DFT results

Calculations on La2Co2Pb in R-3m, rhombohedral with GGA-PBEsol yield an electronic DOS in a window of about ±0.2 eV centered on the Fermi energy of 1.023 states/eV per atom.

With LDA, we obtain for ScBiO4 in Cmmm, orthorhombic (+0.5% biaxial strain in the (010) plane) a strain energy per atom of 0.926 meV atom⁻¹ and an average in-plane normal stress (+ tensile, − compressive) of 2.345 GPa.

Calculations on Fe4Pt in I4/m, tetragonal with GGA-PBEsol yield an electronic DOS in a window of about ±0.2 eV centered on the Fermi energy of 0.752 states/eV per atom, a near-EF spin polarization of -31.87 %, a maximum spin magnetic moment on a single atom of 2.604 Bohr magnetons, a MAE per atom (> 0 for easy axis) of -0.320 meV atom⁻¹, a magnetocrystalline anisotropy energy density (positive for an easy axis) of -4.229 MJ/m³ and an orbital part of the moment on the most strongly magnetic element of 0.053 Bohr magnetons.

Calculations on Mn3FePt4 in P4/mmm, tetragonal (on the lattice of Mn3FeCo4) with GGA-PBEsol yield an average nearest-neighbor distance of 2.429 angstrom and a mean radius of the first coordination shell around the platinum site of 2.533 angstrom.